Simulation summary

PO$_2$ (space group No. 62) / DFT-HSE06 / calculated smallest direct band-gap energy E$_g$,dir 6.74 eV
Ca$_2$La$_2$O$_5$ (space group No. 63) / DFT-r2SCAN / calculated smallest direct band-gap energy E$_g$,dir 3.29 eV
Mg$_3$SnP$_2$Se$_2$ (space group No. 1) / r2SCAN+rVV10 / calculated smallest direct band-gap energy E$_g$,dir 1.87 eV
CaSiAs$_2$S$_6$ (space group No. 5) / DFT-r2SCAN / calculated smallest direct band-gap energy E$_g$,dir 2.38 eV
ZnBe4Te5 (space group I-4m2) / r2SCAN+rVV10 / calculated smallest direct band-gap energy E$_g$,dir 2.21 eV
SrSi$_2$B$_2$O$_8$ (space group No. 62) / DFT-HSE06 / calculated smallest direct band-gap energy E$_g$,dir 7.46 eV
AlO(NO$_3$) (space group No. 82) / DFT-HSE06 / calculated smallest direct band-gap energy E$_g$,dir 5.80 eV
monoclinic BaBiO$_3$ (space group No. 12) / DFT-HSE06 / calculated smallest direct band-gap energy E$_g$,dir 1.77 eV